formula, space group, system, functional, result
WZ GaAs, -, +1.2% biaxial strain parallel to (0001), PBE+D3(BJ), lowest zone-centre optic mode frequency (negative when imaginary) 52.26 cm^-1
hexagonal AlBNP, P-6m2, -, DFT (LDA), calculated lowest direct band-gap energy E_dir 0.714 eV
tetragonal Zn2SnMgO4, P-42m, -, SevenNet-0 (machine-learned potential), lowest zone-centre optic mode frequency (negative when imaginary) 85.46 cm^-1
raspite (WPbO4), P2_1/c, +1% axial strain along [100] at fixed cross-section, DFT-PBE, average distance from each atom to its closest neighbor 1.943 Å; smallest first-neighbour distance of tungsten 1.790 Å; maximum first-shell bond length around tungsten 2.277 Å